When bulk AlSb (F-43m) in which 3.12% of the aluminum sites are occupied by zinc (impurity density 5.4×10²⁰ cm⁻³) (periodic doping, neutral charge state, lattice vectors held at pristine r2SCAN+rVV10 values, SOC off) is calculated with DFT (r2SCAN) (remark: not checked against measurements), the Fermi velocity relative to that of the undoped band, corrected for supercell zone folding is 1, the spectral weight of the unfolded band at the Fermi surface is 92 %, the projection of the band onto Zn atoms at the Fermi surface is 2.0 % and the fraction of the band on the replaced host atom prior to doping, at the Fermi surface is 0.4 %.

We ran hybrid DFT (HSE06) on the P_Si–H complex near the interface between SiO2 and the polar faces of 4H-SiC (at a depth of 5.8 Å in 4H-SiC, measured from interface 1 between its Si face (0001) and SiO2) (remark: one site in one model; the passivant doesn't stay bonded at the defect; not checked against measurements) and found that its defect passivation energy (products minus reactants) for a molecular H2 reservoir, with EF midway between the VBM and CBM of 4H-SiC is 2.18 eV.